{"compound": "CsRbKAuPb3Sn", "space_group": "P21/m, No. 11", "system": "(210) face", "method": "r²SCAN+rVV10", "surface energy per unit area [J m⁻²]": 0.31}
{"compound": "TiFeCoSi", "space_group": "F-43m, No. 216", "system": "(331) face", "method": "r²SCAN", "surface energy per unit area [J m⁻²]": 2.50}
{"compound": "GaSe", "space_group": "Pnnm", "system": "(010) surface", "method": "r²SCAN+rVV10", "surface energy per unit area [J m⁻²]": 0.47}
{"compound": "BaCdPF", "space_group": "P4/nmm, No. 129", "system": "(103) face", "method": "r²SCAN", "surface energy per unit area [J m⁻²]": 0.65}